Simulation summary

1. inward N diffusion at stepped Mo(321), 1.8 N atoms/nm², from its most stable site on the surface to that up to 2.15 Å deep: RPBE on rescaled rev-vdW-DF2 geometries overall electronic energy barrier (w/o ZPVE) 2.43 eV
2. additional indium atom in the amorphous Ta₃₆Si₁₄N₅₀ matrix, relaxed from the largest voids, mean over sites: RPBE on r2SCAN geometries (remark: the same calculation in r2SCAN missed its lab check; a learned potential made the glass; other atoms move most in some hops; the glass settled further at some sites; single hops understate the barrier to diffusion) smallest single-jump activation barrier 1.63 eV, E_sol(TS) of the lowest-barrier hop, ref. bulk In 3.48 eV
3. 4H-carborundum in P6₃mc, platinum atom occupying a silicon lattice site, on the hexagonal site of Si, net spin 3 μB at charge -1 and 2 μB at charge -2: HSE06 hybrid DFT (-2/-1) CTL above the VBM 2.66 eV, (-2/-1) CTL below the CBM 0.48 eV
4. 5-layer stack of BN in Ab Ca Ac Ca Ab stacking, sites lettered from the bottom, anions in capitals: HSE06 on r2SCAN+rVV10 geometries (remark: not checked against measurements) difference in mean electrostatic potential at the atomic sites (layer 2 minus layer 1, counted from the bottom) -88.9 mV, difference in mean electrostatic potential at the atomic sites (layer 3 minus layer 2, counted from the bottom) -0.6 mV, difference in mean electrostatic potential at the atomic sites (layer 4 minus layer 3, counted from the bottom) 0.6 mV, difference in mean electrostatic potential at the atomic sites (layer 5 minus layer 4, counted from the bottom) 88.9 mV
5. bare Cu(111), surface Cu atom (bonded to 9 Cu, and to 2 F of the adsorbate; 0.1 Å above the adsorbate-free surface's top heavy atom) beside reacted BrF3 (split into Br (on Cu) and 3 × F (on Cu)), coverage 1.14 per nm²: r2SCAN ΔSCF on r2SCAN+rVV10 geometries (remark: its lab check passed, but had no case like this; other products may be lower) binding energy Eb of the copper 2p3/2 level with respect to the Fermi energy after calibration to one experimental line 932.19 eV, Cu 2p3/2 core-level shift with respect to the substrate line -0.61 eV, Cu 2p3/2 initial-state shift vs. the substrate line -0.79 eV, relaxation contribution to the Cu 2p3/2 chemical shift with respect to the substrate peak 0.18 eV
6. amorphous InGaZnO₄ with one O atom replaced by N, at an O site originally bonded to Ga at 1.89 Å, Zn at 2.02 Å, In at 2.18 Å: HSE06 (relaxed in HSE06) (remark: a learned potential made the glass; not checked against measurements, and a related check on crystals missed; the RPA puts such levels lower in energy; one site in one model) (-1/+1) CTL below the CBM 1.14 eV
7. isolated Ca⁰–Pd⁰ atom pair, lowest electronic state found, relative to the separate atoms: scalar-relativistic PBE0 (remark: not checked against measurements) interatomic potential energy U(r) at r = 2 Å -1.452 eV
8. clean Ir(111), surface Ir atom (bonded to 9 Ir, and to N of the adsorbate; level with the adsorbate-free surface's top heavy atom) beside intact adsorbed pyrrole, coverage 0.98 per nm²: RPBE ΔSCF on r2SCAN+rVV10 geometries (remark: its lab check passed, but had no case like this) binding energy Eb of the iridium 4f7/2 level with respect to the Fermi energy after calibration to one experimental line 60.65 eV, Ir 4f7/2 core-level shift with respect to the substrate line -0.16 eV
9. gas-phase dissociation HfCl3(dmp)⁻ → HfCl2(dmp)⁻ + Cl, dmp: 3-dimethylaminopropyl: ωB97M-V//ωB97X-D3(BJ) (remark: not checked against measurements) dissociation energy D_0 5.23 eV
10. zinc-blende BP in F-43m, interstitial N, in the growth that favours it most, with chemical potentials relative to the elements of -1.78 eV for N: r2SCAN with HSE06 band edges (remark: a lower state may be missing; not checked against measurements) formation energy in the +1 charge state with the Fermi level at the valence band maximum 4.45 eV, formation energy in the 0 charge state with the Fermi level at the valence band maximum 5.77 eV, formation energy in the -1 charge state with the Fermi level at the valence band maximum 6.82 eV, E_form (EF at midgap) 5.43 eV
11. amorphous HfO2 on amorphous In3GaZn2O8, Zn atom (bonded to 3 O at 1.84 to 2.07 Å and 1 N at 1.92 Å; bonded to the added N; 1.9 Å into the amorphous In3GaZn2O8 from the interface) at N on O's site with added H (charge +3; spin moment 1 μB; 1.8 Å into the amorphous In3GaZn2O8 from the interface) in a stack: r2SCAN ΔSCF on HSE06 geometries (remark: atoms' shifts narrowly missed their lab check; one small model of the interface; the mean of any spin-split line; includes a wider rearrangement of the stack; atoms move off their sites; a lower structure may be missing) Zn 2p core-level shift with respect to the mean binding energy in the interior of a-In₃GaZn₂O₈ without the defect 0.23 eV
12. O vacancy that has trapped two H in amorphous In–Ga oxide of composition In:Ga = 3:1, mean over sites: HSE06 (relaxed in HSE06) + transition-state theory with r2SCAN prefactors (remark: a learned potential made the glass; not checked against measurements; in r2SCAN it would probably ionise first at some sites) log10 rate constant (s⁻¹) at 100 °C for M–H → M′–H transfer over the lowest barrier, q = 0 2.8, log10 rate constant (s⁻¹) at 250 °C for M–H → M′–H transfer over the lowest barrier, q = 0 5.8, log10 rate constant (s⁻¹) at 400 °C for M–H → M′–H transfer over the lowest barrier, q = 0 7.5
13. first intermediate in the aqueous cleavage of the Si-O bond of Si(OH)2-O in the ring Si(OH)2O(Si(OH)2O)2 (a cluster model of strained SiO2) by acid hydrolysis with H3O⁺, 3 further explicit waters, etchant at 1 mol/L, associative path; at this point: adduct: ωB97M-V/SMD//B3LYP-D4 Si-O Wiberg bond order (bond to the leaving group) 0.67, IAO charge on the central Si atom 1.90 e, partial charge on the leaving oxygen from intrinsic atomic orbital analysis -1.02 e
14. amorphous SiO₂ presenting 1.4 free OH per nm², ligand transfer O* + SF4 → O-SF3* + F*, which hands F to a top Si atom (originally bonded to 4 O), 1.45 nm² cell: r2SCAN+rVV10 (remark: not checked against measurements; one patch of a glass that a learned potential made; the site is in a strained three-membered ring; the surface is metastable, as it has a lower form) ΔE_ads before reaction (negative if bound) -0.54 eV
15. monoclinic gallium sesquioxide, bismuth atom occupying a gallium lattice site, in its lowest form at each charge: DD-r2SCAN (remark: not checked against measurements) trace of the relaxation volume tensor for q = +2, EF at the VBM 10.1 Å^3, relaxation volume of the defect with charge +2, electron chemical potential at the CBM 24.5 Å^3, strain derivative of the defect formation energy, dE_f/dε, for biaxial tension in the (001) plane, q = +2, EF at the VBM -151 meV/%, dE_f/dε (uniaxial stress ∥ [100], tensile ε > 0, q = +2, EF = E_VBM) -15 meV/%
16. gaseous InMeBr⁻, singlet, anion of: bromo(methyl)indium: ωB97X-D3(BJ) zero-point vibrational energy 0.931 eV, smallest harmonic wavenumber 80 cm⁻¹, maximum harmonic wavenumber ν̃_max 3095 cm⁻¹